Simulation summary

crystal  case  functional  remark  log10(r_net / s⁻¹) per site at 150 °C, competing reactions neglected  log10(r_net / s⁻¹) per site at 250 °C, competing reactions neglected  log10(r_net / s⁻¹) per site at 350 °C, competing reactions neglected
amorphous SiO2 surface with an OH density of 4.1 nm⁻²  reaction [C4H11O2Si]* + Mo(CO)6 → [C4H11O2Si]Mo(CO)5* + CO at a full inhibitor layer of butyltrihydroxysilane (bound by Si(nBu)(OH)3 + H* → SiC4H11O2* + H2O; 2.8 per nm²), less one molecule per cell,, 1.45 nm² cell, gas at 10 Pa  transition-state theory on ωB97M-V//r2SCAN+rVV10  not checked against measurements; one patch of a glass that a learned potential made; the slab has a lower form; with estimated vibrations  -6.4  -5.2  -4.3